## YBiNi2O6 (R3)
r2SCAN+U and HSE06 results
square of the largest thickness-shear coupling factor k: 5.0 %
largest effective e31 of a substrate-clamped film: 0.78 C/m²
energy harvesting figure of merit in the optimum orientation: 5.4 GPa

## CdVO₃ (Pnma, no. 62), at T = 300 K
r2SCAN+U results
cutoff frequency for 50% of the phonon heat transport: 50 1/cm
cutoff frequency for 90% of the phonon heat transport: 357 1/cm

## Cu₂ZnSnSeS₃ (P1, no. 1), at T = 300 K
r²SCAN results
cutoff frequency for 50% of the phonon heat transport: 32 1/cm
cutoff frequency for 90% of the phonon heat transport: 61 1/cm

## GaAlO₂ (R3̄m, no. 166), holes in the valence band
r2SCAN with spin–orbit coupling results
remark: The undoped crystal's own electrons and holes change the coefficient by 10 μV/K or more up to 10¹⁹ per cm³ at 300 K, up to 10²⁰ at 600 K and up to 10²⁰ at 900 K, and the second set's often at heavier doping and lower temperature too. Those values hang on the overlap, and on giving electrons and holes the same relaxation time. r2SCAN can close a real gap. HSE06 gives these bands a gap of 0.08 eV
absolute Seebeck coefficient S(T = 600 K) at doping level N = 1e+18 cm⁻³: 56 μV K⁻¹
absolute Seebeck coefficient S(T = 600 K) at doping level N = 1e+19 cm⁻³: 61 μV K⁻¹
absolute Seebeck coefficient S(T = 600 K) at doping level N = 1e+20 cm⁻³: 61 μV K⁻¹

## SrCu₂SiS₄ (I4̄2m, no. 121)
r²SCAN results
remark: signs depend on the cell's orientation
electronic part of the linear electro-optic coefficient r41: 0.06 pm/V
electronic part of the linear electro-optic coefficient r63: 0.05 pm/V

## YAuSn (P6₃mc, no. 186)
PBEsol with spin–orbit coupling results
maximum phonon energy: 23 meV

## Ba(BF4)(PF6) (P-62m), holes
r2SCAN with spin–orbit coupling results
remark: The holes are so heavy that they may hop rather than move in bands, which the calculation assumes
absolute Seebeck coefficient S(T = 900 K) at doping level N = 1e+18 cm⁻³: 891 μV K⁻¹
absolute Seebeck coefficient S(T = 900 K) at doping level N = 1e+19 cm⁻³: 692 μV K⁻¹
absolute Seebeck coefficient S(T = 900 K) at doping level N = 1e+20 cm⁻³: 494 μV K⁻¹
absolute Seebeck coefficient S(T = 900 K) at doping level N = 1e+21 cm⁻³: 296 μV K⁻¹

## TiP-type hafnium monophosphide, holes in the valence band
r2SCAN with spin–orbit coupling results
remark: The undoped crystal's own electrons and holes change the coefficient by 10 μV/K or more up to 10²¹ per cm³ at 300 K, up to 10²¹ at 600 K and up to 10²¹ at 900 K, and the second set's often at heavier doping and lower temperature too. Those values, of which some even have their sign reversed, hang on the overlap, and on giving electrons and holes the same relaxation time. r2SCAN can close a real gap
absolute Seebeck coefficient S(T = 900 K) at doping level N = 1e+18 cm⁻³: -27 μV K⁻¹
absolute Seebeck coefficient S(T = 900 K) at doping level N = 1e+19 cm⁻³: -27 μV K⁻¹
absolute Seebeck coefficient S(T = 900 K) at doping level N = 1e+20 cm⁻³: -26 μV K⁻¹
absolute Seebeck coefficient S(T = 900 K) at doping level N = 1e+21 cm⁻³: -12 μV K⁻¹

## BaSrF4 (I41/amd), electrons
r2SCAN with spin–orbit coupling results
absolute Seebeck coefficient S(T = 600 K) at doping level N = 1e+18 cm⁻³: -499 μV K⁻¹
absolute Seebeck coefficient S(T = 600 K) at doping level N = 1e+19 cm⁻³: -303 μV K⁻¹
absolute Seebeck coefficient S(T = 600 K) at doping level N = 1e+20 cm⁻³: -128 μV K⁻¹

## CaCu5-type NdPt₅
r²SCAN results
mean vibrational wavenumber of the Nd sublattice: 82 1/cm
mean vibrational wavenumber of the Pt sublattice: 119 1/cm

## clinopyroxene NaCrGe₂O₆
r2SCAN+U results
rms vibrational amplitude of Na in the a direction at 298 K: 0.130 Å
square root of the b-axis mean-square displacement of Na at 298 K: 0.099 Å
rms displacement of Na along c at 298 K: 0.115 Å
rms vibrational amplitude of Cr in the a direction at 298 K: 0.060 Å
square root of the b-axis mean-square displacement of Cr at 298 K: 0.062 Å
rms displacement of Cr along c at 298 K: 0.063 Å

## NaTiO(AsO4) (P21/c)
r²SCAN results
single-axis rms displacement u_rms (Na, 0 K): 0.071 Å
single-axis rms displacement u_rms (Ti, 0 K): 0.040 Å
single-axis rms displacement u_rms (As, 0 K): 0.034 Å
single-axis rms displacement u_rms (O, 0 K): 0.059 Å